Calculated properties

crystal, space group, case, theory, remark, result
Rh (rhodium metal), "Fm-3m, cubic", "Ti-vacancy complex, in the most stable geometry along its diffusion pathway", DFT (PBEsol), a rival form or path lies close; this method missed its lab check, trace of the relaxation volume tensor -3.7 Å3
C16 copper dialuminide, -, vacant Cu site, DFT (PBEsol), not checked against measurements, trace of the relaxation volume tensor -5.7 Å3; rate of change of formation energy with (001) in-plane biaxial tensile strain 51 meV/%; formation energy change per unit tensile strain under [100] uniaxial stress 17 meV/%